DFT results

compound & space group & system & functional & remark & ⟨d(Si–C)⟩ over 3 C neighbors of the defect Si [angstrom] & net μ$_{spin}$ [μ_B] \\
\hline
4H-SiC & P63mc & Si on C's site next to Ti on Si's site, 4H polytype, charge +3, Cs symmetry & DFT (r2SCAN) & the ground state's spin is unsure & 1.856 & 1 \\